hexagonal CuS(0001) on a rhombohedral Bi2Se3(0001) substrate by r²SCAN+rVV10 -> shortest nearest-neighbor distance across the interface 2.58 Å, interface dipole potential 0.0135 eV
orthorhombic CoGe2(111) on an orthorhombic ScAlN2(100) [wurtzite (11-20)] substrate by r²SCAN+rVV10 -> shortest nearest-neighbor distance across the interface 1.91 Å, interface dipole potential 3.41 eV
cubic Ag(110) on an orthorhombic LaFeO3(100) substrate by r²SCAN+rVV10 -> shortest nearest-neighbor distance across the interface 2.30 Å, interface dipole potential 0.319 eV
Fm-3m LaBi(100) on I41/a CaWO4(001) by r²SCAN+rVV10 -> shortest nearest-neighbor distance across the interface 2.41 Å, interface dipole potential 0.182 eV
F-43m BP(100) on Fddd RuGa2(010) by r²SCAN+rVV10 -> shortest nearest-neighbor distance across the interface 2.12 Å
Pbcn W2C(010) on P42/n Ag4SiO4(110) by r²SCAN+rVV10 -> shortest nearest-neighbor distance across the interface 2.09 Å, interface dipole potential 0.648 eV
hexagonal Tm(0001) on a rhombohedral AgScO2(01-12) substrate by r²SCAN+rVV10 -> shortest nearest-neighbor distance across the interface 2.09 Å, interface dipole potential -0.582 eV
I4/mmm ZrH2(101) on Cm ScAl3N4(010) [wurtzite (11-20)] by r²SCAN+rVV10 -> shortest nearest-neighbor distance across the interface 2.05 Å, interface dipole potential 0.687 eV
tetragonal TiAl(101) on a rhombohedral Sb2TeSe2(0001) substrate by r²SCAN+rVV10 -> shortest nearest-neighbor distance across the interface 2.70 Å
monoclinic Ni3Sn4(100) on a triclinic HfZrO4(001) [baddeleyite (001)] substrate by r²SCAN+rVV10 -> shortest nearest-neighbor distance across the interface 1.87 Å, interface dipole potential 0.190 eV
orthorhombic CuSe2(001) on an orthorhombic MgTe2O5(010) substrate, coincidence cell 3 by r²SCAN+rVV10 -> shortest nearest-neighbor distance across the interface 2.06 Å, interface dipole potential 0.0377 eV
HfO2(100) (Pca21) on a SiO2(110) (I-42d) substrate by r²SCAN+rVV10 -> shortest nearest-neighbor distance across the interface 1.63 Å, interface dipole potential -1.04 eV
cubic Ag(100) on a monoclinic NdS2(100) substrate by r²SCAN+rVV10 -> shortest nearest-neighbor distance across the interface 2.71 Å, interface dipole potential -0.456 eV
cubic Al(111) on a rhombohedral ZnGeO3(0001) substrate by r²SCAN+rVV10 -> shortest nearest-neighbor distance across the interface 2.00 Å, interface dipole potential 0.669 eV
Ibam SiSe2(100) on Fd-3m Si(111), fit 3 by r²SCAN+rVV10 -> shortest nearest-neighbor distance across the interface 2.34 Å
trigonal Ge2Sb2Te5(0001) on a cubic Si(111) substrate, coincidence cell 3 by r²SCAN+rVV10 -> shortest nearest-neighbor distance across the interface 2.63 Å
Fm-3m Pt(111) on P-1 In4Sn3O12(001) by r²SCAN+rVV10 -> shortest nearest-neighbor distance across the interface 2.04 Å, interface dipole potential -0.0987 eV
cubic BaZrO3(110) on a cubic Sc4C3(110) substrate by r²SCAN+rVV10 -> shortest nearest-neighbor distance across the interface 1.97 Å
cubic SrTiO3(100) on a cubic Cu3VSe4(100) substrate by r²SCAN+rVV10 -> shortest nearest-neighbor distance across the interface 1.82 Å
cubic ScSb(100) on a tetragonal AgAlSe2(110) substrate by r²SCAN+rVV10 -> shortest nearest-neighbor distance across the interface 2.61 Å, interface dipole potential -0.474 eV
Fm-3m Pb(100) on I41/a ZrGeO4(001) by r²SCAN+rVV10 -> shortest nearest-neighbor distance across the interface 2.94 Å, interface dipole potential 0.0759 eV
P4/mmm TaRu(101) on F-43m GaP(110) by r²SCAN+rVV10 -> shortest nearest-neighbor distance across the interface 2.41 Å, interface dipole potential 0.259 eV
tetragonal InGaAs2(001) [zincblende (100)] on a cubic Si(100) substrate by r²SCAN+rVV10 -> shortest nearest-neighbor distance across the interface 2.41 Å, interface dipole potential -0.840 eV
cubic Al(100) on a tetragonal CdZnTe2(001) [zincblende (100)] substrate by r²SCAN+rVV10 -> shortest nearest-neighbor distance across the interface 2.61 Å, interface dipole potential -0.164 eV
I4/mcm Mo5Si3(101) on Fd-3m LaPt2(111) by r²SCAN+rVV10 -> shortest nearest-neighbor distance across the interface 2.43 Å
tetragonal TiAl(101) on a rhombohedral Ge4As2Te7(0001) substrate by r²SCAN+rVV10 -> shortest nearest-neighbor distance across the interface 2.66 Å, interface dipole potential 0.0645 eV
hexagonal TiSe(10-10) on an orthorhombic Rb2PtS2(011) substrate by r²SCAN+rVV10 -> shortest nearest-neighbor distance across the interface 3.34 Å, interface dipole potential 1.35 eV
tetragonal CuMnAs(100) on an orthorhombic Ag3AsS4(010) substrate by r²SCAN+rVV10 -> shortest nearest-neighbor distance across the interface 2.33 Å, interface dipole potential -0.880 eV
rhombohedral PtCoO2(11-20) on a monoclinic LuNbO4(110) substrate by r²SCAN+rVV10 -> shortest nearest-neighbor distance across the interface 1.89 Å, interface dipole potential 1.06 eV
cubic VIr3(100) on an orthorhombic Sr2Ta2O7(010) substrate by r²SCAN+rVV10 -> shortest nearest-neighbor distance across the interface 1.92 Å, interface dipole potential 1.94 eV
Im-3m Ta(110) on R-3c Al2O3(01-12), fit 2 by r²SCAN+rVV10 -> shortest nearest-neighbor distance across the interface 2.09 Å, interface dipole potential 1.38 eV
hexagonal Zr(0001) on a monoclinic GeS2(001) substrate by r²SCAN+rVV10 -> shortest nearest-neighbor distance across the interface 2.47 Å, interface dipole potential -0.432 eV